Simulation summary

Crystal  System  Method  Remark  Position of the slab's lowest empty electronic level after the step and loss of any gaseous product (vacuum level set to zero) [eV]
H-terminated Si(111) (one H per surface Si atom)  etch step (*Si)GeH2F + HCl(g) → *SiH + GeH2ClF(g) (HCl breaking the last Ge-Si back bond), 1.15 nm² surface cell  HSE06-D3(BJ)//r2SCAN+rVV10  its k-points omit Γ, so the gap may be too wide  -3.42
α-cristobalite SiO2(101) with 4.9 single silanols per nm²  etch step (*O)3SiH + HCl(g) → (*O)3SiCl + H2(g) (HCl replacing H), 1.63 nm² cell  HSE06-D3(BJ)//r2SCAN+rVV10  -  -1.42